First-principles data

Crystal	System	Theory	Remark	Coverage-induced change in adsorption energy from the clean surface (positive if weaker) [eV]
Ru(tmm) adsorbed on Ru(0001) precovered with 11.8 O per nm²	1.02 nm² cell, tmm: trimethylenemethane	r2SCAN+rVV10//rev-vdW-DF2	the same calculation in rev-vdW-DF2 missed its lab check on clean surfaces; it binds differently on the clean surface	1.38
Mo(PhEt)2 adsorbed on Mo(110) precovered with 9.1 NH per nm²	1.75 nm² cell, PhEt: ethylbenzene	RPBE//rev-vdW-DF2	the same calculation in rev-vdW-DF2 missed its lab check on clean surfaces; the program warned about an electronic state; it binds differently on the clean surface	0.30
Ir(EtCp)(chd) adsorbed on Ir(211) precovered with 7.7 O per nm²	1.82 nm² cell, chd: 1,3-cyclohexadiene	optB88-vdW//rev-vdW-DF2	the same calculation in rev-vdW-DF2 missed its lab check on clean surfaces; it binds differently on the clean surface	2.66